compound  space group  theory  result
orthorhombic CaAuZn  No. 62  DFT-r2SCAN  quadrupole coupling size (Zn) 8.14 MHz; highest NQR line (Zn) 2.35 MHz
monoclinic K₂MgHfS₄  No. 10  DFT-r2SCAN  quadrupole coupling size (Hf) 1164 MHz; highest NQR line (Hf) 248 MHz
orthorhombic Cs₂LiP  No. 63  r2SCAN+rVV10  quadrupole coupling size (Li) 0.481 MHz; highest NQR line (Li) 0.241 MHz; field gradient Vzz (P) -1.08 ×10²¹ V/m²; field gradient's asymmetry (P) 0.47
tetragonal TiPdPtGa  No. 119  DFT-r2SCAN  quadrupole coupling size (Pd) 43.3 MHz; highest NQR line (Pd) 13.0 MHz; field gradient Vzz (Ga) 3.48 ×10²¹ V/m²; field gradient's asymmetry (Ga) 0.00; quadrupole coupling size (Ga) 14.4 MHz; highest NQR line (Ga) 7.19 MHz